DFT results

When KSmPdO3 (C2/m, monoclinic) is calculated with PBEsol+SOC, the net moment is 0.83 μB per atom.

We ran HSE06 on RbCuMnS2 (I-4m2) and found that its net moment is 1.00 μB per atom.